DFT results

orthorhombic Ta2GeTe (Imm2), -1.5% (010) biaxial strain
functional: CHGNet 0.3.0 (machine-learned potential)
remark: doubtful: it relaxed to a cell whose proportions differ from the given one's by over 8%
E_strain: 2.681 meV/atom
average in-plane normal stress (+ tensile, − compressive): -0.950 GPa

monoclinic PdPtCo2O4 (C2/m), +3% strain along the [001] axis, no transverse cell relaxation
functional: DFT-PBE
calculated band gap E_g: 0.0 eV

Ge2SbGaTe5 (P3m1)
functional: rev-vdW-DF2
density of states within about 0.2 eV of the Fermi energy: 0.279 states/eV per atom

orthorhombic BaMn2O4 (Cmcm)
functional: PBE+U
atomic volume: 15 Å3/atom